Q: What does optB88-vdW//rev-vdW-DF2 give for Rh(acac)(cod) adsorbed on Rh(211) precovered with 7.9 O per nm² (1.78 nm² cell, acac: acetylacetonate, cod: 1,5-cyclooctadiene) (remark: the same calculation in rev-vdW-DF2 missed its lab check on clean surfaces; the surface itself rearranges)?
A: The adsorption energy (negative values indicate binding) is -2.01 eV.

Task: estimate the r2SCAN+rVV10 result for a gain peak (mostly the rock of CH3 bonded to N; the 2nd highest in wavenumber of 3 such) in the infrared difference spectrum (after less before, reacting groups only, field normal to the surface, 20 cm-1 line width) of the step Hf(NMe2)4 → Hf(NMe2)3* + NMe2* on pristine Ru(0001) slab (computational cell 1.0 nm² in area) (remark: not checked against measurements; the product may have lower forms).
Answer: increase in infrared intensity per cell (equivalent single line of the same height) 1.2 km/mol

Q: What does HSE06 ΔSCF give for an added O atom (bonded to 1 Si at 1.60 Å and 1 Hf at 1.96 Å with an angle of 128°; 1.4 Å into the amorphous SiO2 from the interface) at interstitial O (charge -2; 1.4 Å into the amorphous SiO2 from the interface) in a stack of amorphous HfO2 on an amorphous SiO2 substrate (remark: atoms' shifts narrowly missed their lab check; one small model of the interface; includes a wider rearrangement of the stack; includes this model's interface dipole)?
A: The O 1s BE shift (reference: mean peak position inside the amorphous HfO2, defect absent) is 0.32 eV.

Task: estimate the RPBE ΔSCF on r2SCAN+rVV10 geometries result for a surface Pt atom (bonded to 9 Pt, and to C of the adsorbate; 0.2 Å above the adsorbate-free surface's top heavy atom; one of 2 alike) beside reacted AlEt3 (split into C2H5Al (on Pt) and 2 × C2H5 (on Pt)) on pristine platinum (111) substrate (adsorption density 0.94 nm⁻²) (remark: its lab check passed, but had no case like this; other products may be lower).
Answer: Pt 4f7/2 core-level binding energy relative to EF (calibrated against one experimental peak) 71.44 eV and Pt 4f7/2 core-level shift with respect to the substrate line 0.38 eV

Q: What does rev-vdW-DF2 give for the band of the rock of CH3 bonded to N (the 2nd highest in wavenumber of 4 such; one mode per cell) at the reacting site after the step SiMe3(NMe2) → SiMe3* + NMe2* on bare Mo(110) (1.1 nm² cell) (remark: such values missed their lab check in r2SCAN+rVV10; the product may have lower forms)?
A: The ω_harm is 1090 1/cm.

Q: What does r2SCAN give for ZnO in the P63mc structure containing 5.9×10²⁰ arsenic impurities per cubic centimeter on 1.39% of the zinc lattice positions (neutral dopant superlattice, lattice fixed at the undoped r2SCAN value, Cs site, without SOC) (remark: the same calculation in HSE06 missed its lab check; another form is close in energy, and other methods may prefer it)?
A: The Fermi level position with respect to the valence band edge (EF − Ev) is 2.134 eV, the upward shift of the absorption onset energy is 0.990 eV, the conduction-electron optical mass m_opt is 0.419 m_e and the ωp (unscreened) is 1.39 eV.

Q: What does r2SCAN ΔSCF give for an iridium substitutional in cubic diamond (C) (charge +1, atom: C with 4 C at 1.51 to 1.56 Å and 1 Ir at 2.59 Å, 2.6 Å from the defect) (remark: such values missed their lab check; one k-point can split like atoms by about 0.3 eV)?
A: The C 1s core-level shift (CLS) referenced to the ideal bulk crystal is 0.83 eV, the initial-state C 1s binding-energy shift with respect to the pristine crystal is 0.91 eV and the ΔEB(C 1s) due to final-state effects (vs. the pristine host) is -0.08 eV.

Q: What does DD-PBE0 on HSE06 geometries give for a pair made of a lithium substitutional on gallium and a magnesium substitutional on gallium in hexagonal GaN (charge -1, spin 1, about Cs symmetry, nucleus: Ga with 4 N at 1.92 to 1.96 Å, 5.13 Å from the atom with the most spin)?
A: The e²qQ/h for ⁶⁹Ga is 13.0 MHz and the Voronoi spin population of the atom is -0.004 electrons.

Q: What does r2SCAN give for an O atom (bonded to 3 In; 3.49 Å from the defect) at interstitial H (charge +1; as a hydroxyl; nearest metals In at 2.6 Å, In at 2.7 Å, In at 2.7 Å, In at 3.0 Å and In at 3.1 Å) in amorphous In-Ga-Zn oxide (In:Ga:Zn = 4:1:1) (remark: such values missed their lab check; a learned potential made the glass)?
A: The NQCC C_Q for ¹⁷O is 3.45 MHz and the asymmetry ηQ of the quadrupole coupling tensor is 0.57.

Q: What does ωB97M-V//ωB97X-D3(BJ) give for the gas-phase dissociation Te(NHMe)(NEtMe)⁺ → Te(NHMe) + NEtMe⁺ (rearranged) (remark: not checked against measurements; the ion is at best metastable)?
A: The 0 K dissociation energy is -0.14 eV.

Task: estimate the r2SCAN result for a pair made of a gallium substitutional on aluminum and the oxygen self-interstitial in α-Al2O3 (ground-state configuration in each charge state) (remark: not checked against measurements).
Answer: lowest eigenvalue of the elastic dipole tensor in charge state 0 (positive for lattice expansion) 13.3 eV, median of the three elastic dipole tensor eigenvalues for the defect with charge 0 (positive when the crystal tends to expand) 15.9 eV and highest principal component of the elastic dipole tensor, P_max (charge state 0, positive for expansion of the host) 22.4 eV

Task: estimate the PBEsol result for a random distribution of F on the Si sublattice of cubic nickel silicide (NiSi2) [Fm-3m] (12.1 defects per 100 lattice sites, i.e. 18% of the Si sublattice) (remark: the lattice partly rebuilt itself on relaxing; not fully relaxed).
Answer: typical nearest-neighbor distance d(F–F) 2.50 Å, typical shortest F–Ni distance for each F atom 2.04 Å, typical shortest F–Si distance for each F atom 2.22 Å, typical nearest-neighbor distance d(Ni–Ni) 3.59 Å, typical shortest Ni–Si distance for each Ni atom 2.26 Å and typical nearest-neighbor distance d(Si–Si) 2.58 Å